Computed values

PBEsol on HSE06 geometries gives a complex of substitutional Ge and a Fe interstitial in Si (charge +1, spin 3/2, about Cs symmetry, nucleus: Si with 4 Si at 2.35 to 2.39 Å and 1 Fe at 2.78 Å, 2.78 Å from the atom with the most spin, mean of 2 alike) (remark: the isotropic part lacks core polarization) an A<sub>iso</sub>(²⁹Si) of -4.85 MHz and an anisotropic ²⁹Si hyperfine constant b (A∥ = a + 2b) of 0.74 MHz.